Simulation summary

PBE0-D3(BJ)//ωB97X-D3(BJ) gives the reactant complex of the gas-phase reaction Al(CH3CH(CH3)O)(CH3)2 + SiH(OSiH3)3 → Al(Si(OSiH3)3)(CH3CH(CH3)O)(CH3) + CH4 (singlet; second reactant: a molecular model of a hydride; surface modeled: silica) (remark: not checked against measurements) a 298 K enthalpy referenced to the isolated reactants of -98.4 kJ/mol.